Simulation summary

Crystal & Space group & System & Method & Remark & Result \\
\hline
AlInN$_5$Sc$_3$ & R3m & [1$\bar{1}$00] axis strained by +2%, remaining dimensions unchanged & DFT (PBE) & - & hole effective mass (harmonic mean over directions) 0.649 m0; strain energy per atom 4.968 meV per atom; σ (uniaxial, tension positive) 7.211 GPa \\
AsNbO$_6$Pb & P312 & - & r2SCAN meta-GGA & - & hole effective mass (harmonic mean over directions) 0.640 m0; G$_H$ 45.13 GPa; VRH-averaged elastic modulus E 119.8 GPa; elastic constant C$_{11}$ 246.7 GPa; elastic constant C$_{12}$ 140.5 GPa \\
MoTe$_2$ (molybdenum(IV) telluride) & - & two-dimensional structure & DFT (PBE) & - & hole effective mass (harmonic mean over directions) 0.682 m0; average in-plane Young's modulus of the sheet 78.80 N/m \\
ordered Mg$_{0.5}$Zn$_{0.5}$O & Pmn2$_1$ & +2% uniaxial strain parallel to [010] & mBJ & doubtful & hole effective mass (harmonic mean over directions) 1.335 m0 \\
ordered W$_{0.5}$Mo$_{0.5}$Te$_2$ & P$\bar{6}$m2 & - & GLLB-SC & - & hole effective mass (harmonic mean over directions) 0.516 m0 \\
KLiO$_6$Ta$_2$ & Cmmm & - & DFT (PBE) & doubtful & hole effective mass (harmonic mean over directions) 1.604 m0 \\
ordered MoSe$_{1.5}$Te$_{0.5}$ & P3m1 & under biaxial strain of +2.4% in the (0001) plane, other dimensions fixed & DFT (PBE) & - & hole effective mass (harmonic mean over directions) 1.014 m0 \\
O$_6$Pb$_2$SnTi & P4/mmm & - & AM05 & - & hole effective mass (harmonic mean over directions) 0.474 m0 \\
AlBN$_2$ & Pmm2 & at 3 GPa & rev-vdW-DF2 & doubtful & hole effective mass (harmonic mean over directions) 1.085 m0 \\
MgO$_6$Si$_2$Zn & C2/c & sheared by +2.25% between the [100] and [010] axes & r2SCAN meta-GGA & doubtful & hole effective mass (harmonic mean over directions) 4.771 m0 \\
HgIn$_4$MgS$_8$ & F$\bar{4}$3m & under biaxial strain of +1.5% in the (110) plane & GLLB-SC & - & hole effective mass (harmonic mean over directions) 1.131 m0 \\
C$_2$CuO$_6$Sb & R$\bar{3}$ & at 1.5 GPa & DFT (PBEsol) & - & hole effective mass (harmonic mean over directions) 2.412 m0 \\